Computed values

We ran PBE+D3(BJ) on monoclinic Sn$_2$S$_3$Se (Cm, no. 8) and found that its theoretical minimum direct energy gap is 0.765 eV.
We ran PBE on cubic AgYNa$_2$Br$_6$ (Fm$\bar{3}$m, no. 225) and found that its theoretical minimum direct energy gap is 3.038 eV.
When monoclinic AlY$_3$N$_4$ (Cm, no. 8) is calculated with HSE06@PBE, the theoretical minimum direct energy gap is 2.865 eV.
We ran r2SCAN on tetragonal TiZr$_2$SiO$_8$ (I$\bar{4}$m2, no. 119) (biaxially strained by +2% in the (001) plane) and found that its theoretical minimum direct energy gap is 3.972 eV.
When SrPbTi2O6 (P4/mmm) is calculated with GW (G0W0 from PBE), the theoretical minimum direct energy gap is 3.207 eV.
We ran HSE06@PBE on rhombohedral NbTaLi$_2$O$_6$ (R$\bar{3}$, no. 148) ((0001) in-plane biaxial strain of +2%, no out-of-plane cell relaxation) and found that its theoretical minimum direct energy gap is 4.827 eV.
When cubic Na$_4$H$_3$F (Pm$\bar{3}$m, no. 221) (+1% axial strain along [110] at fixed cross-section) is calculated with PBE, the theoretical minimum direct energy gap is 4.697 eV.
When monoclinic Ge$_6$TeSe$_5$ (Cm, no. 8) (+2.4% axial strain along [001] at fixed cross-section) is calculated with mBJ, the theoretical minimum direct energy gap is 0.492 eV.
We ran HSE06@PBE on InGaPAs (Cm) (-2.25% biaxial strain in the (001) plane) and found that its theoretical minimum direct energy gap is 0.861 eV.
Experimentally, unstrained SiC (3C, F-43m) has a smallest direct gap of 5.8 eV (X5v-X1c critical point transition, assigned with band calculation, reflectivity). We ran HSE06@PBE on SiC (P3m1) (+2.25% shear strain between [0001] and [1-100]) and found that its theoretical minimum direct energy gap is 3.852 eV.
When rhombohedral WTiLi$_2$O$_6$ (R3, no. 146) (under uniaxial strain of +2.4% in the [0001] direction) is calculated with HSE06, the theoretical minimum direct energy gap is 4.301 eV.
We ran HSE06@PBE on rhombohedral SnZn$_2$SiO$_6$ (R3, no. 146) (biaxially strained by +1% in the (0001) plane) and found that its theoretical minimum direct energy gap is 3.849 eV.